Q: What does rev-vdW-DF2 give for RhCl3 adsorbed on Si-terminated RhSi(011) (MnP type, axes b < a < c) carrying 8.2 preadsorbed I per nm² (1.58 nm² surface supercell) (remark: the layer rearranges into a higher form than its reference, and a lower one may exist)?
A: The shortest Rh-Si distance (adsorbate Rh, surface Si) is 2.27 Å, the shortest Cl-Rh distance (adsorbate Cl, surface Rh) is 2.43 Å, the shortest Cl-Si distance (adsorbate Cl, surface Si) is 2.26 Å and the r_max(Rh–Cl), adsorbate-internal bonds is 2.54 Å.